Calculated properties

1. amorphous indium gallium oxide with an atomic In:Ga ratio of 3:1, In atom (bonded to 5 O at 2.05 to 2.23 Å), non-defective cell, melt-quench realization 2: DFT (r2SCAN) (remark: such values missed their lab check, which had only other elements; a learned potential made the glass) quadrupole coupling C_Q of ¹¹⁵In 183 MHz, field-gradient asymmetry η 0.35
2. amorphous In-Ga-Zn oxide (In:Ga:Zn = 4:2:3), In atom (bonded to 5 O; 3.74 Å from the defect) at interstitial H (charge -1; as a hydroxyl; nearest metals Zn at 2.5 Å, In at 2.5 Å, In at 2.5 Å, In at 2.7 Å and Zn at 2.9 Å): DFT (r2SCAN) (remark: such values missed their lab check, which had only other elements; a learned potential made the glass; it may ionize in a larger cell; metals trap two of the electrons, and in HSE06 such forms are almost never as stable as charge +1) quadrupole coupling C_Q of ¹¹⁵In 227 MHz, field-gradient asymmetry η 0.36
3. amorphous In-Ga-Zn oxide (In:Ga:Zn = 2:1:2), In atom (neighbours O at 2.18, 2.28, 2.34, 2.39, 2.40 and 2.46 Å; H at 1.90 Å; nearest metal Ga at 3.04 Å; 1.9 Å from the defect) at interstitial H (charge -1; as H on metal; nearest metals In at 1.9 Å, In at 2.0 Å, Zn at 3.1 Å, Zn at 3.2 Å and In at 3.3 Å): LAK on r2SCAN geometries (remark: such values missed their lab check, which had only other elements; a learned potential made the glass; the structure isn't a minimum in HSE06; usually not the lowest form at this charge) quadrupole coupling C_Q of ¹¹⁵In 156 MHz, field-gradient asymmetry η 0.67
4. amorphous In-Ga-Zn-O (In:Ga:Zn = 10:1:1), In atom (bonded to 5 O at 2.06 to 2.18 Å), non-defective cell, melt-quench realization 1: r2SCAN with semicore states (remark: such values missed their lab check, which had only other elements; a learned potential made the glass) quadrupole coupling C_Q of ¹¹⁵In 235 MHz
5. amorphous indium zinc oxide with an atomic In:Zn ratio of 1:1, In atom (bonded to 6 O; 3.88 Å from the defect) at interstitial H (charge -1; as H on metal; nearest metals Zn at 1.8 Å, In at 1.9 Å, Zn at 2.0 Å, Zn at 3.0 Å and In at 3.1 Å): LAK on r2SCAN geometries (remark: such values missed their lab check, which had only other elements; a learned potential made the glass; it may ionize in a larger cell; usually not the lowest form at this charge) quadrupole coupling C_Q of ¹¹⁵In -122 MHz
6. amorphous In2O3, In atom (bonded to 6 O; 3.96 Å from the defect) at an O vacancy (charge +2; the missing O was bonded to 3 In; nearest metals In at 2.5 Å, In at 2.7 Å, In at 2.8 Å, In at 2.9 Å and In at 3.6 Å): HSE06 on r2SCAN geometries (remark: such values missed their lab check, which had only other elements; a learned potential made the glass) quadrupole coupling C_Q of ¹¹⁵In 184 MHz
7. amorphous indium gallium oxide with an atomic In:Ga ratio of 1:1, In atom (bonded to 6 O at 2.10 to 2.37 Å), non-defective cell, melt-quench realization 3: LAK on r2SCAN geometries (remark: such values missed their lab check, which had only other elements; a learned potential made the glass) quadrupole coupling C_Q of ¹¹⁵In 189 MHz
8. underdense amorphous InGaZnO₄ of density 5.53 g/cm³, In atom (neighbours O at 2.02, 2.05, 2.13, 2.14 and 2.62 Å; nearest metal Zn at 3.08 Å; 2.41 Å from the defect) at an O vacancy (charge +2; the missing O was bonded to 3 In and 1 Zn; nearest metals In at 2.2 Å, In at 2.4 Å, In at 2.8 Å, In at 3.3 Å and Zn at 3.5 Å): HSE06 on r2SCAN geometries (remark: such values missed their lab check, which had only other elements; a learned potential made the glass; includes a lasting rearrangement of the glass) quadrupole coupling C_Q of ¹¹⁵In -367 MHz, field-gradient asymmetry η 0.32
9. amorphous In-Ga-Zn oxide (In:Ga:Zn = 2:1:3), In atom (bonded to 6 O at 2.03 to 2.39 Å), defect-free, quenched sample 2: DFT (r2SCAN) (remark: such values missed their lab check, which had only other elements; a learned potential made the glass; the sign means little, as η is near 1) quadrupole coupling C_Q of ¹¹⁵In 207 MHz, field-gradient asymmetry η 0.91
10. amorphous In-Ga-Zn-O (In:Ga:Zn = 2:2:1), In atom (bonded to 6 O at 2.12 to 2.35 Å), non-defective cell, melt-quench realization 3: r2SCAN with semicore states (remark: such values missed their lab check, which had only other elements; a learned potential made the glass) quadrupole coupling C_Q of ¹¹⁵In -184 MHz
11. amorphous In-Ga-Zn-O (In:Ga:Zn = 4:1:1), In atom (bonded to 5 O; 3.72 Å from the defect) at an O vacancy holding one H (charge +1; as H on metal; the missing O was bonded to 4 In; nearest metals In at 2.0 Å, In at 2.3 Å, In at 2.6 Å, In at 2.6 Å and In at 3.5 Å): HSE06 on r2SCAN geometries (remark: such values missed their lab check, which had only other elements; a learned potential made the glass) quadrupole coupling C_Q of ¹¹⁵In -91 MHz
12. amorphous In-Ga-Zn-O (In:Ga:Zn = 3:1:1), In atom (bonded to 6 O; 2.60 Å from the defect) at interstitial H (charge +1; as a hydroxyl; nearest metals In at 2.6 Å, Zn at 2.7 Å, In at 2.7 Å, Ga at 2.7 Å and In at 2.8 Å): LAK on r2SCAN geometries (remark: such values missed their lab check, which had only other elements; a learned potential made the glass) quadrupole coupling C_Q of ¹¹⁵In 229 MHz
13. amorphous In-Ga-Zn-O (In:Ga:Zn = 1:2:1), In atom (bonded to 5 O and 1 H; to 5 O without the defect; 1.94 Å from the defect) at an O vacancy holding one H (charge +1; as H on metal; the missing O was bonded to 1 In, 2 Ga and 1 Zn; nearest metals Zn at 1.9 Å, In at 2.0 Å, Ga at 2.4 Å, Ga at 2.9 Å and Ga at 3.2 Å): DFT (r2SCAN) (remark: such values missed their lab check, which had only other elements; a learned potential made the glass; includes a lasting rearrangement of the glass; the sign means little, as η is near 1) quadrupole coupling C_Q of ¹¹⁵In -94 MHz, field-gradient asymmetry η 0.96
14. amorphous In-Ga-Zn-O (In:Ga:Zn = 1:1:4), In atom (bonded to 5 O; 3.86 Å from the defect) at interstitial H (charge +1; as a hydroxyl; nearest metals Zn at 2.3 Å, Zn at 2.4 Å, Zn at 2.4 Å, In at 2.5 Å and Zn at 2.6 Å): HSE06 on r2SCAN geometries (remark: such values missed their lab check, which had only other elements; a learned potential made the glass; includes a lasting rearrangement of the glass) quadrupole coupling C_Q of ¹¹⁵In 337 MHz
15. amorphous indium zinc oxide with an atomic In:Zn ratio of 5:1, In atom (bonded to 5 O at 2.04 to 2.56 Å), non-defective cell, melt-quench realization 1: DFT (r2SCAN) (remark: such values missed their lab check, which had only other elements; a learned potential made the glass) quadrupole coupling C_Q of ¹¹⁵In 342 MHz, field-gradient asymmetry η 0.30
16. amorphous indium gallium oxide with an atomic In:Ga ratio of 1:2, In atom (bonded to 5 O; to 6 O without the defect; 2.59 Å from the defect) at interstitial H (charge -1; as a hydroxyl; nearest metals In at 2.6 Å, In at 2.8 Å, Ga at 2.9 Å, Ga at 3.0 Å and Ga at 3.4 Å): DFT (r2SCAN) (remark: such values missed their lab check, which had only other elements; a learned potential made the glass; metals trap two of the electrons, and in HSE06 such forms are almost never as stable as charge +1) quadrupole coupling C_Q of ¹¹⁵In 180 MHz, field-gradient asymmetry η 0.68
17. amorphous In-Ga-Zn-O (In:Ga:Zn = 5:1:3), In atom (bonded to 6 O; to 5 O without the defect; 2.69 Å from the defect) at interstitial H (charge +1; as a hydroxyl; nearest metals Zn at 2.3 Å, In at 2.6 Å, In at 2.7 Å, In at 2.8 Å and In at 2.9 Å): LAK on r2SCAN geometries (remark: such values missed their lab check, which had only other elements; a learned potential made the glass; the sign means little, as η is near 1) quadrupole coupling C_Q of ¹¹⁵In 221 MHz
18. amorphous In-Ga-Zn oxide (In:Ga:Zn = 1:3:2), In atom (bonded to 5 O and 1 H; to 5 O without the defect; 1.98 Å from the defect) at an O vacancy holding one H (charge -1; as H on metal; the missing O was bonded to 2 In, 1 Ga and 1 Zn; nearest metals In at 2.0 Å, In at 2.2 Å, Ga at 2.2 Å, Zn at 2.3 Å and Ga at 3.5 Å): LAK on r2SCAN geometries (remark: such values missed their lab check, which had only other elements; a learned potential made the glass; metals trap two of the electrons, and in HSE06 such forms are almost never as stable as charge +1) quadrupole coupling C_Q of ¹¹⁵In 114 MHz
19. amorphous In-Ga-Zn-O (In:Ga:Zn = 3:2:1), In atom (bonded to 5 O; 2.84 Å from the defect) at an O vacancy (charge +2; the missing O was bonded to 2 In, 1 Ga and 1 Zn; nearest metals Zn at 2.5 Å, In at 2.8 Å, Ga at 2.8 Å, In at 3.3 Å and In at 3.5 Å): LAK on r2SCAN geometries (remark: such values missed their lab check, which had only other elements; a learned potential made the glass; includes a lasting rearrangement of the glass) quadrupole coupling C_Q of ¹¹⁵In -391 MHz
20. amorphous In-Ga-Zn-O (In:Ga:Zn = 2:1:1), In atom (bonded to 5 O; 2.94 Å from the defect) at an O vacancy holding two H (charge +2; as one H on metal and a hydroxyl; the missing O was bonded to 2 Ga and 1 Zn; nearest metals Ga at 1.8 Å, Ga at 1.9 Å, Zn at 2.1 Å, Ga at 2.5 Å and Ga at 3.7 Å): DFT (r2SCAN) (remark: such values missed their lab check, which had only other elements; a learned potential made the glass) quadrupole coupling C_Q of ¹¹⁵In 206 MHz, field-gradient asymmetry η 0.28
21. amorphous indium zinc oxide with an atomic In:Zn ratio of 2:1, In atom (bonded to 5 O and 1 H; to 5 O without the defect; 2.08 Å from the defect) at an O vacancy holding one H (charge +1; as H on metal; the missing O was bonded to 3 In and 1 Zn; nearest metals Zn at 1.8 Å, In at 2.1 Å, In at 2.3 Å, In at 2.6 Å and In at 3.4 Å): LAK on r2SCAN geometries (remark: such values missed their lab check, which had only other elements; a learned potential made the glass) quadrupole coupling C_Q of ¹¹⁵In 197 MHz